Calculated properties

HfZrO4 (Pc), Mg on Hf's site next to a vacancy of O, on the O site with 2 Hf + 1 Zr neighbours at a mean 2.11 Å, net spin 0 μB at charge +2 and 1 μB at charge +1
functional: r²SCAN
remark: one charge is never the lowest (negative U); one vibration describes it poorly; from an extrapolated curve; such barriers missed their lab check, and real ones can be far lower
classical barrier to electron trapping by the defect in charge state +2, from configuration-coordinate curves: 0.00 eV
ΔEb for e⁻ capture (Marcus), initial charge state +2: 0.10 eV

a-In–Ga–Zn–O with cation ratio In:Ga:Zn = 1:3:6, Ga atom (bonded to 5 O; 3.73 Å from the defect) at an O vacancy with one H 4.0 Å away (charge -1; as H on metal; the missing O was bonded to 2 Ga and 2 Zn; the metals nearest to the vacant site are Ga at 1.3 Å, Zn at 1.8 Å, Zn at 2.0 Å, Zn at 3.1 Å and Ga at 3.6 Å)
functional: r²SCAN
remark: such values missed their lab check; a learned potential made the glass; metals trap two of the electrons, and in HSE06 such forms are almost never as stable as charge +1; includes a lasting rearrangement of the glass
quadrupole interaction constant C_Q of the ⁷¹Ga nucleus: 8.3 MHz
quadrupolar asymmetry: 0.61

the gas-phase abstraction Ru(cymene)(tmm) + CH3 → Ru(cyclo[C(CH(CH2)(CH3))CHCHC(CH3)CHCH])(tmm) + CH4, cymene: p-cymene, tmm: trimethylenemethane
functional: PW6B95-D3(BJ)//ωB97X-D3(BJ)
remark: the same calculation in ωB97M-V missed its lab check on activation energies
enthalpic barrier at 298 K from infinitely separated reactants along the doublet reaction path: 43.3 kJ mol⁻¹

melt-quenched amorphous InGaZnO4 (quench rate 270 K/ps), Zn atom (with a share of the trapped electrons; neighbours O at 1.98, 2.17 and 2.20 Å; nearest metal In at 2.58 Å; 1.57 Å from the defect) at an O vacancy with one H 3.0 Å away (charge -1; as H on metal; the missing O was bonded to 1 In, 1 Ga and 1 Zn; the metals nearest to the vacant site are Zn at 1.6 Å, In at 2.0 Å, Ga at 2.5 Å, Zn at 3.1 Å and Zn at 3.5 Å)
functional: r2SCAN ΔSCF
remark: not checked against measurements; a learned potential made the glass; it may ionize in a larger cell; metals trap two of the electrons, and in HSE06 such forms are almost never as stable as charge +1; includes a lasting rearrangement of the glass; without the cell's charged background, about 0.2 eV higher per unit of positive charge
ΔBE(Zn 2p) relative to the Zn mean in the defect-free film: -0.02 eV

ZrB2 (P6/mmm), Nb migration by the interstitial mechanism
functional: RPBE on r2SCAN geometries
remark: not checked against measurements; may not be converged with the cell's size
solution energy at the highest saddle point, relative to bulk Nb: 14.17 eV

monoclinic zirconium dioxide (P21/c), fluorine-chlorine pair (FO–ClO), charge +1, spin 1/2, on the O site with 3 Zr at a mean 2.09 Å and the O site with 3 Zr at a mean 2.09 Å, about C1 symmetry, nucleus: Cl with 3 Zr at 2.45 to 2.64 Å, 1 F at 2.61 Å and 3 O at 2.69 to 2.79 Å, part of the defect, 2.45 Å from the atom with the most spin
functional: r2SCAN on HSE06 geometries
³⁵Cl quadrupole coupling constant: 10.1 MHz
spin density integrated over the atom's Voronoi cell: 0.020 electrons

GaN (gallium(III) nitride), fluorine-arsenic pair (FN–AsN), net spin 0 μB at charge +2 and 1 μB at charge +1, in a metastable form at charge +2
functional: r²SCAN
remark: one charge is never the lowest (negative U); such values missed their lab check
reorganization energy in charge state +2, from the optimized geometry of charge state +1: 1.33 eV
S (q = +2, from the q = +1 geometry): 53
effective phonon frequency ħΩ for charge state +2 in the +2/+1 configuration coordinate diagram: 23 meV
effective phonon frequency ħΩ for charge state +1 in the +2/+1 configuration coordinate diagram: 25 meV

gaseous Mn(EtCp)(OH), name: (ethylcyclopentadienyl)(hydroxo)manganese
functional: binary-encounter-Bethe (BEB) theory on G0W0 levels//ωB97X-D3(BJ)
remark: not checked against measurements
rate coefficient for ionization by electron impact (Maxwell–Boltzmann distribution, k_BT_e = 2 eV): 8.1e-16 m³/s
rate coefficient for ionization by electron impact (Maxwell–Boltzmann distribution, k_BT_e = 3 eV): 5.5e-15 m³/s
rate coefficient for ionization by electron impact (Maxwell–Boltzmann distribution, k_BT_e = 5 eV): 3.2e-14 m³/s
rate coefficient for ionization by electron impact (Maxwell–Boltzmann distribution, k_BT_e = 10 eV): 1.6e-13 m³/s

reaction Rh(C2H4)2(Cp)* → Rh(cyclo[CCHCHCHCH])(C2H4)2* + H* on Rh(100)
functional: rev-vdW-DF2
remark: this method missed its lab check; the barrier may be far too high, as the path may not begin at the reactant's lowest pose
apparent activation energy relative to the gas-phase reactant: -2.97 eV

bare Si(100), with buckled dimers (p(2×2)), surface Si atom (bonded to 3 Si, and to Cl and W of the adsorbate; 0.6 Å below the adsorbate-free surface's top heavy atom; one of 2 alike) beside reacted WCl5 (split into Cl3W (on Si) and 2 × Cl (on Si)), coverage 0.85 per nm²
functional: r2SCAN on r2SCAN+rVV10 geometries
remark: other products may be lower
Bader charge on Si in the ground state: 0.14 e
final-state Bader charge of Si, including the core-hole charge: -0.71 e
highest minus lowest initial-state Si 2p3/2 core-level shift (CLS) among like atoms: 0.08 eV

an antiparallel bilayer of H-WTe2 in AbA CbC stacking, sites lettered from the bottom, anions in capitals
functional: HSE06 on r2SCAN+rVV10 geometries
remark: not checked against measurements
valence band edge Ev(K) relative to the vacuum above the top surface: -4.997 eV
VBM weight on layer 1 from the bottom: 50 %
VBM weight on layer 2 from the bottom: 50 %
conduction band edge at K with respect to the vacuum level above the slab: -3.531 eV
CBM weight on layer 1 from the bottom: 50 %
CBM weight on layer 2 from the bottom: 50 %

gas-phase silylation Ir(acac)3 + SiH4 → Ir(SiH3)(acac)2 + Hacac, Hacac: acetylacetone (enol), acac: acetylacetonate
functional: transition-state theory with Eckart tunneling on ωB97M-V//ωB97X-D3(BJ)
remark: not checked against measurements; part of the path wasn't followed, so the barrier may be higher
common logarithm of the high-pressure limiting rate coefficient in cm³ molecule⁻¹ s⁻¹ at 100 °C: -25.3
common logarithm of the high-pressure limiting rate coefficient in cm³ molecule⁻¹ s⁻¹ at 200 °C: -22.6
common logarithm of the high-pressure limiting rate coefficient in cm³ molecule⁻¹ s⁻¹ at 300 °C: -20.8
common logarithm of the high-pressure limiting rate coefficient in cm³ molecule⁻¹ s⁻¹ at 400 °C: -19.5

Si-doped layered hexagonal Zn0.67Mg0.33O with charge-compensating cation vacancies (Si on 4.17%, vacancies on 4.17% of cation sites), layers held flat, stress-free, one quasi-random Zn28Mg16Si2O48 cell
functional: HSE06 on r2SCAN+rVV10 geometries
remark: this method missed its lab check
computed bandgap energy (counting any defect levels): 3.03 eV

GaAs (gallium(III) arsenide), substitutional oxygen on the arsenic site (OAs), net spin 1 μB at charge 0 and 0 μB at charge -1
functional: HISS
remark: one charge is never the lowest (negative U); this method missed its lab check
acceptor ionization energy (0/-1): 1.15 eV
Ec − ε(0/-1): 0.57 eV
measured: GaAs (F-43m): defect level below the conduction band = 825 meV (for O, deep acceptor, O on As site (EL-0))

a-In–Ga–Zn–O with cation ratio In:Ga:Zn = 3:1:1, O atom (bonded to 2 In and 1 Zn; 3.47 Å from the defect) at an O vacancy with one H 3.6 Å away (charge -1; as H on metal; the missing O was bonded to 2 In and 1 Zn; the metals nearest to the vacant site are In at 1.6 Å, In at 2.1 Å, In at 2.2 Å, Zn at 2.6 Å and Zn at 3.1 Å)
functional: LAK on r2SCAN geometries
remark: such values missed their lab check; a learned potential made the glass; it may ionize in a larger cell; metals trap two of the electrons, and in HSE06 such forms are almost never as stable as charge +1; the sign means little, as η is near 1
oxygen-17 quadrupolar coupling C_Q: 3.40 MHz

Hdmap adsorbed on Al/Cu-terminated η2-CuAl(001) (axes b < c < a), Hdmap: 1-dimethylamino-2-propanol
functional: RPBE//rev-vdW-DF2
remark: the same calculation in rev-vdW-DF2 missed its lab check
binding energy to the surface (negative if bound): -0.24 eV
ΔEf [CH4(g)/H2O(g)/NH3(g)/H2(g) reference]: 5.39 eV